compound & system & theory & remark & result \\
\hline
pristine Mo(110) & band of the rock of CH3 bonded to Mo and Si (the 2nd highest in wavenumber of 3 such; 2 modes per cell) at the reacting site after the step SiMe3(NMe2) → SiMe3* + NMe2*, in-plane cell area of 1.1 nm² & PBEsol & such values missed their lab check in r2SCAN+rVV10; the product may have lower forms & harmonic wavenumber (intensity-weighted mean) 728 cm-1 \\
oxygen interstitial near the interface between monoclinic HfO2(001) and amorphous SiO2 & z = 5.5 Å into a-SiO2 (z = 0 at interface 1), nearest bonded atoms 1 O at q = +2 and 2 Si at q = -2 & TASK & one site in one model; a metastable level in HSE06; the defect moves or rebonds away from this site; its depth differs with its charge; the same calculation in HSE06 missed its lab check & transition level above valence band of monoclinic HfO2 (+1/0) 0.83 eV \\